Cd(OH)(H₂O)₂-SeH + Br₂ reaction in water (Cd–Se bond oxidation, cluster model of CdSe), explicit solvation by 3 extra waters, 1 molar etchant, oxidation in more than one elementary step by ωB97M-V/SMD//B3LYP-D4 (remark: this method missed its lab check; no saddle was found, so a constrained structure stands in for it; includes the metal's uptake of water; the metal may hold too few waters) → ΔE‡_el (separated reactants → TS1, Se-Br bond formation) -67.9 kJ mol⁻¹, E_el(TS2, Br–Br breaking) − E_el(separated reactants) -130.9 kJ mol⁻¹, E_elec of the Se–Br bond-forming transition state TS3 relative to the sum of the isolated reactant energies -159.5 kJ mol⁻¹
ZrSi₂ (zirconium disilicide) (Cmcm), vacancy-assisted gold migration, Zr-site substitution with a V_Zr partner, c < a < b setting, rich conditions bounded by elemental references or zero vacancy formation energy, other phases neglected by r2SCAN meta-GGA (remark: this method missed its lab check; diffusion in real samples may be far faster) → E_a for diffusion, equilibrium c_v, Zr-rich 6.61 eV, E_a for diffusion, equilibrium c_v, Si-rich 5.03 eV
Ru(PF₃)₅ adsorbed on Ru(0001) with a precoverage of 5.7 NH nm⁻², slab cell with a surface area of 1.59 nm² by rev-vdW-DF2 (remark: this method missed its lab check on clean surfaces) → binding energy to the surface (negative if bound) -0.57 eV, change in adsorbate binding energy from the clean surface (positive = weakened, negative = strengthened) -0.07 eV
zinc-blende ZnS (F4̄3m), zinc monovacancy (V_Zn), spin state with total moment 1 μB for defect charge -1 and 0 μB for defect charge -2 by DD-r2SCAN (remark: one charge is never the lowest (negative U)) → generalized coordinate change ΔQ, charge states -1/-2 3.11 amu^½ Å, largest shift in atomic position between the relaxed -1 and -2 charge states 0.22 Å
outdiffusion of fluorine at the NiAl(100) surface with Al termination, 1.5 F/nm², most stable site at 2.15–4.3 Å depth → most stable site at depth ≤ 2.15 Å by rev-vdW-DF2 (remark: not checked against measurements) → overall energy barrier without zero-point correction 0.11 eV, ZPE correction to the activation energy -0.02 eV, frequency factor at 300 °C 5.6e+12 s⁻¹
Ga vacancy near the interface between Al₂O₃ and As-terminated In₀.₅Ga₀.₅As(001), 5.4 Å into the In₀.₅Ga₀.₅As from its upper (001) interface with Al₂O₃, arsenic-terminated (interface 1) by HISS (remark: one site in one model; shallow levels aren't counted; the defect moves or rebonds away from this site) → lowest-energy charge state with the Fermi level at the In₀.₅Ga₀.₅As valence band edge 3 e, stable charge state for the Fermi level at the In₀.₅Ga₀.₅As conduction band minimum -3 e
hydrogenated amorphous carbon with 36 atomic percent hydrogen (simulated as C₉₆H₅₄), reaction C=C + HBr → C(Br)-CH of one molecule with one C=C bond, at one 1.34 Å bond picked for a low transition state, with the attacked C bonded to 3 C, and the double bond's other C to 1 H and 2 C at angles of 119° and 126° to the bond, in the product by r2SCAN+rVV10 (remark: the glass is a bond-switching model) → distance from the attacked C to the double bond's other C 1.51 Å, C(attacked)–Br(molecule) distance 2.06 Å, internuclear distance r from the transferred H to the Br of the attacking molecule 2.86 Å, distance from the double bond's other C to the transferred H 1.10 Å
gas-phase dissociation WCl5(NEt2) → WCl4(NEt2) + Cl by r2SCAN-D4//ωB97X-D3(BJ) (remark: not checked against measurements) → bond dissociation energy D_0 2.51 eV
Sc,W co-doped antipolar orthorhombic Pbca HfO₂ with 6.25% Sc and 3.12% W on the cation sites, σ = 0, single SQS configuration, Hf₂₉Sc₂WO₆₄ by r2SCAN+rVV10 (remark: not checked against measurements) → total energy relative to the ferroelectric orthorhombic phase (Pca21) -17.6 meV per formula unit
amorphous oxide with a metal composition of In:Ga:Zn = 1:2:1, metal atom (of those within 4 Å) whose 1s level changes most at an O vacancy (charge +2) by HSE06 ΔSCF on r2SCAN geometries (remark: not checked against measurements; a learned potential made the glass; without the cell's charged background, about 0.2 eV higher per unit of positive charge; some sites include a lasting rearrangement of the glass) → average Zn 2p chemical shift at 12 zinc sites from the mean zinc binding energy in the defect-free film 0.73 eV, lowest Zn 2p chemical shift from the mean zinc binding energy in the defect-free film (12 sites where the atom is zinc) -0.26 eV, highest Zn 2p core-level shift among 12 Zn sites, relative to the mean Zn 2p binding energy of the defect-free film 1.15 eV, mean Zn 2p binding energy of the 6 sites bound to 3 O minus that of all Zn atoms in the defect-free film 0.87 eV, mean Zn 2p binding energy of the 6 sites bound to 4 O minus that of all Zn atoms in the defect-free film 0.58 eV
amorphous oxide with a metal composition of In:Ga:Zn = 5:1:6, O atom (bonded to 2 In and 2 Zn at 2.00 to 2.40 Å), defect-free, melt-quenched sample 6 by HSE06 on r2SCAN geometries (remark: such values missed their lab check; a learned potential made the glass) → ¹⁷O quadrupole coupling constant (C_Q) -1.35 MHz
perovskite cell of 8 SrHfO₃ units with co-substitution of 1 Sr by Na and 1 O by F, lowest-energy configuration found, zero stress, space group Pm, pseudocubic axes with a ≤ b ≤ c by DFT (PBEsol) (remark: the same calculation in r2SCAN+rVV10 missed its lab check) → soft TO mode frequency for E ∥ a 186 cm⁻¹, frequency of the soft mode polarized along b 223 cm⁻¹, polar soft-mode frequency ω_SM along c 127 cm⁻¹, fractional soft-mode contribution to ε_ion along a 0.12, soft-mode fraction of the ionic dielectric tensor component ε_ion,bb 0.09, relative weight of the soft mode in the phonon part of the permittivity (E ∥ c) 0.21
BaF₂ (111) surface, reaction Ba* + 2 F* + 2 H2(g) → Ba vacancy + BaH2(g) + 2 HF(g) at a top Ba atom (originally bonded to 7 F), 1.48 nm² slab cell by rev-vdW-DF2//r2SCAN+rVV10 (remark: r2SCAN+rVV10 missed its lab check on which materials etch) → ΔE_rxn per atom removed (overall reaction) 10.33 eV
exchange reaction SiH₂I₂(g) + BCl₃(g) → SiHClI₂(g) + BHCl₂(g) by transition-state theory with Eckart tunneling on PBE0-D3(BJ)//ωB97X-D3(BJ) (remark: not checked against measurements) → common logarithm of the high-pressure limiting rate coefficient in cm³ molecule⁻¹ s⁻¹ at 100 °C -25.9, common logarithm of the high-pressure limiting rate coefficient in cm³ molecule⁻¹ s⁻¹ at 200 °C -23.6, common logarithm of the high-pressure limiting rate coefficient in cm³ molecule⁻¹ s⁻¹ at 300 °C -22.1, common logarithm of the high-pressure limiting rate coefficient in cm³ molecule⁻¹ s⁻¹ at 400 °C -21.0
β-phase Si₃N₄ (0001) surface functionalized with NH₂ at 6.0 groups/nm² and NH at 6.0 groups/nm², etch step (*N)2(*NH)SiCl + HF(g) + H2O(g) → (*N)2(*NH)SiF + HCl(g) + H2O(g) (HF replacing Cl, with H2O as the proton's relay), A_cell = 1.50 nm² by r2SCAN+rVV10 (remark: not checked against measurements) → coadsorption energy E_coads of both reactant molecules (negative = bound) -1.47 eV
perovskite SrHfO₃ with 1 In and 1 Ta both substituting for Hf per 8 formula units, minimum-energy arrangement found, unstressed, SG P1̄, axes of the pseudocubic cell labeled a ≤ b ≤ c, single domain, T = 0 K, fixed strain by DFT (PBEsol) (remark: the same calculation in r2SCAN+rVV10 missed its lab check) → directionally averaged static relative permittivity ε_r 31.6, ε_a(0) 34.2, static relative permittivity along the b axis 32.1, static ε_r along c 28.4
isolated Ge adatom on Ta(110) by r2SCAN+rVV10 → d_min(adatom–Ta) at the lowest-energy adsorption site 2.51 Å, height above the topmost atom of the clean surface at the most stable adsorption site 1.63 Å, Bader charge in the most favourable adsorption site -0.85 e, size of the adatom's Hirshfeld spin moment at its lowest-energy binding site 0.00 μB
W (tungsten) (Im3̄m), Os on W's site at the 1/2⟨111⟩ 71° mixed dislocation, slip vector 1/2⟨111⟩ on (110), line sense along ⟨111⟩, one defect per 8.2 Å of dislocation length by r2SCAN on PBEsol geometries (remark: this method missed its lab check) → E_b to the dislocation, positive if attractive 1.01 eV
bare (100) face of Si with tilted dimers in p(2×2) periodicity, one impact of a neutral 50 eV Ar atom, incident at 55° from the normal, on a line that passes 1.52 Å from Si 0.7 Å below the top and 1.34 Å from Si 1.4 Å below the top, slab at 0 K, depths below the host's highest atom, negative above it by r2SCAN molecular dynamics (remark: one trajectory, not a mean) → projectile depth after 0.8 fs -3.77 Å, projectile depth after 5 fs -3.40 Å, projectile depth after 9.2 fs -3.03 Å, projectile depth after 13.4 fs -2.66 Å, projectile depth after 17.6 fs -2.29 Å, projectile depth after 21.8 fs -1.92 Å
amorphous SiO₂ surface with a free OH density of 1.4 nm⁻², one impact of a neutral 5 eV F atom, incident along the normal, aimed at a point 0.1 Å from the highest Si atom, on a line that passes 1.28 Å from O at the top and 1.96 Å from H 0.1 Å above the top, slab at 0 K by r2SCAN+rVV10 on r2SCAN geometries (remark: not checked against measurements; one trajectory, not a mean; a learned potential made the glass) → lasting energy change of the relaxed slab holding the F and whatever left it, at rest, relative to the untouched slab and the free projectile -1.20 eV
A-lanthanum(III) oxide, silicon–nitrogen defect pair (Si_La–N_O), charge +3, spin 1/2, on the O site with 4 La at a mean 2.39 Å, about C1 symmetry, nucleus: La with 7 O at 2.33 to 2.80 Å and 1 N at 3.01 Å, 3.01 Å from the atom with the most spin by PBEsol on HSE06 geometries (remark: the isotropic part lacks core polarization) → ¹³⁹La isotropic hyperfine coupling constant -11.1 MHz, anisotropic ¹³⁹La hyperfine coupling constant b (A∥ = a + 2b) -2.13 MHz
Ta₂N (ditantalum nitride) (P3̄1m), sulfur interstitial (Sᵢ), ground-state site, S source gas: S₂ by RPBE on rescaled r2SCAN geometries (remark: not checked against measurements; the lowest interstitial has a host atom off its site, which may take a high barrier to reach; in the undisturbed crystal it would dissolve less, bind to vacancies more strongly and perhaps move faster) → solution energy without ZPE correction 2.45 eV, ZPE-corrected solution energy (ZPE from r2SCAN) 2.51 eV
SiH2I adsorbed on Co/Si-terminated CoSi(100) precovered with 1.9 (Cp) per nm², 1.56 nm² cell by rev-vdW-DF2 → Bader charge on the adsorbate (net) 0.00 e, work function change upon adsorption, ΔΦ 0.01 eV, maximum harmonic vibrational wavenumber of the adsorbate 2078 cm⁻¹
reaction Rh(EtCp)* + O* → Rh(cyclo[C(CHCH3)CHCHCHCH])* + OH* on Rh(100) by harmonic transition-state theory on rev-vdW-DF2 (remark: this method missed its lab check on barriers; the barrier may be too low, as DFT didn't follow the whole path) → log10 of the forward rate coefficient in s⁻¹ per surface site at 200 °C, for unit coverages of the reactants 4.1, log10 of the forward rate coefficient in s⁻¹ per surface site at 300 °C, for unit coverages of the reactants 5.6, log10 of the forward rate coefficient in s⁻¹ per surface site at 400 °C, for unit coverages of the reactants 6.6